Simulation summary

C₃N₃Cl₃ (space group C2/c) by r2SCAN+rVV10 shifted to the HSE06 gap => onset of direct absorption at 1 per μm 5.35 eV, computed onset above band gap 0.13 eV, onset of direct absorption at 10 per μm 5.56 eV, direct absorption at 589 nm 0.00 per μm, efficiency of an ideal solar cell 0.5 μm thick by direct absorption 0.0 %
orthorhombic NdCoO3 (space group Pnma) by r2SCAN+U shifted to the HSE06 gap (remark: 4f levels left out) => onset of direct absorption at 1 per μm 3.01 eV, computed onset above band gap 0.11 eV, onset of direct absorption at 10 per μm 3.22 eV, direct absorption at 589 nm 0.00 per μm, efficiency of an ideal solar cell 0.5 μm thick by direct absorption 4.6 %